Simulation summary

Rb₄TeSe (P4/mmm, no. 123) by r2SCAN+rVV10 -> Se 4p orbital occupancy per atom 5.4, normalized first moment of the occupied Se 4p projected density of states about the VBM -0.28 eV
ScPaGe₂O₈ (I4̄m2, no. 119) by DFT (r2SCAN) -> Sc 3d orbital occupancy per atom 1.1, normalized first moment of the occupied Sc 3d projected density of states about the VBM -2.42 eV, Pa 6d orbital occupancy per atom 1.5, normalized first moment of the occupied Pa 6d projected density of states about the VBM -3.22 eV, Pa 5f orbital occupancy per atom 1.4, normalized first moment of the occupied Pa 5f projected density of states about the VBM -1.93 eV
AgRuF7 (P21/c) by DFT (r2SCAN) -> Ag 4d orbital occupancy per atom 9.3, normalized first moment of the occupied Ag 4d projected density of states about the VBM -2.17 eV, Ru 4d orbital occupancy per atom 5.2, normalized first moment of the occupied Ru 4d projected density of states about the VBM -4.51 eV, F 2p orbital occupancy per atom 5.5, normalized first moment of the occupied F 2p projected density of states about the VBM -3.36 eV
LaCe₃Ti₄O₁₂ (Pm, no. 6) by r2SCAN+U -> Ce 4f orbital occupancy per atom 1.2, normalized first moment of the occupied Ce 4f projected density of states about the VBM -0.86 eV, Ti 3d orbital occupancy per atom 2.1, normalized first moment of the occupied Ti 3d projected density of states about the VBM -3.88 eV, O 2p orbital occupancy per atom 4.9, normalized first moment of the occupied O 2p projected density of states about the VBM -5.09 eV
Ag₂NiTi₂S₆ (P3̄1m, no. 162) by DFT (r2SCAN) -> Ag 4d orbital occupancy per atom 9.8, normalized first moment of the occupied Ag 4d projected density of states about the VBM -3.53 eV, Ni 3d orbital occupancy per atom 8.5, normalized first moment of the occupied Ni 3d projected density of states about the VBM -2.39 eV, Ti 3d orbital occupancy per atom 2.6, normalized first moment of the occupied Ti 3d projected density of states about the VBM -3.23 eV
CuAl₂Cr₃Se₈ (R3m, no. 160) by DFT (r2SCAN) -> Cu 3d orbital occupancy per atom 9.7, normalized first moment of the occupied Cu 3d projected density of states about the VBM -1.70 eV, Al 3p orbital occupancy per atom 1.7, Cr 3d orbital occupancy per atom 4.7, normalized first moment of the occupied Cr 3d projected density of states about the VBM -2.33 eV, Se 4p orbital occupancy per atom 4.7
Y₂NiAu (Amm2, no. 38) by DFT (r2SCAN) -> Y 4d orbital occupancy per atom 2.1, Y 4d-band center vs. E_F (occupied states) -2.11 eV, Ni 3d orbital occupancy per atom 8.9, Ni 3d-band center vs. E_F (occupied states) -1.61 eV, Au 5d orbital occupancy per atom 9.5, Au 5d-band center vs. E_F (occupied states) -5.50 eV
La₂GeS (R3̄m, no. 166) by r2SCAN+rVV10 -> La 5d orbital occupancy per atom 2.0, La 4f orbital occupancy per atom 0.1, La 4f-band center vs. E_F (occupied states) -1.48 eV, Ge 4s orbital occupancy per atom 1.4, Ge 4s-band center vs. E_F (occupied states) -7.14 eV, Ge 4p orbital occupancy per atom 3.1
C13H14Cl2CoN2 (Imm2) by r2SCAN+rVV10 -> C 2p orbital occupancy per atom 2.8, normalized first moment of the occupied C 2p projected density of states about the VBM -4.92 eV, Cl 3p orbital occupancy per atom 5.6, normalized first moment of the occupied Cl 3p projected density of states about the VBM -2.56 eV
Mg₂Ag₃Ga (Cmmm, no. 65) by DFT (r2SCAN) -> Ag 4d orbital occupancy per atom 9.8, Ag 4d-band center vs. E_F (occupied states) -5.54 eV, Ga 4s orbital occupancy per atom 1.5, Ga 4s-band center vs. E_F (occupied states) -6.42 eV, Ga 4p orbital occupancy per atom 3.0, Ga 4p-band center vs. E_F (occupied states) -3.17 eV
NiPd3As2 (Ibam) by DFT (r2SCAN) -> As 4p orbital occupancy per atom 3.5, As 4p-band center vs. E_F (occupied states) -4.98 eV
CeCdAsO (P4/nmm) by DFT (r2SCAN) -> Ce 5d orbital occupancy per atom 1.3, normalized first moment of the occupied Ce 5d projected density of states about the VBM -4.68 eV, Ce 4f orbital occupancy per atom 1.2, normalized first moment of the occupied Ce 4f projected density of states about the VBM -0.46 eV, Cd 4d orbital occupancy per atom 10, normalized first moment of the occupied Cd 4d projected density of states about the VBM -9.79 eV
Hf2NiRu (P4/mmm) by DFT (r2SCAN) -> Hf 5d orbital occupancy per atom 3.0, Hf 5d-band center vs. E_F (occupied states) -2.88 eV, Ni 3d orbital occupancy per atom 8.8, Ni 3d-band center vs. E_F (occupied states) -2.52 eV, Ru 4d orbital occupancy per atom 7.4, Ru 4d-band center vs. E_F (occupied states) -2.95 eV
CaLaB₅O₁₀ (P2₁/c, no. 14) by DFT (r2SCAN) -> O 2p orbital occupancy per atom 4.9, normalized first moment of the occupied O 2p projected density of states about the VBM -2.86 eV
CaRh2Sn2 (I4/mmm) by DFT (r2SCAN) -> Rh 4d orbital occupancy per atom 8.5, Rh 4d-band center vs. E_F (occupied states) -2.50 eV, Sn 5s orbital occupancy per atom 1.4, Sn 5s-band center vs. E_F (occupied states) -7.96 eV, Sn 5p orbital occupancy per atom 2.9, Sn 5p-band center vs. E_F (occupied states) -3.19 eV
Pt₅InSn (P4/mmm, no. 123) by DFT (r2SCAN) -> Sn 5s orbital occupancy per atom 1.4, Sn 5s-band center vs. E_F (occupied states) -8.13 eV, Sn 5p orbital occupancy per atom 2.7, Sn 5p-band center vs. E_F (occupied states) -3.79 eV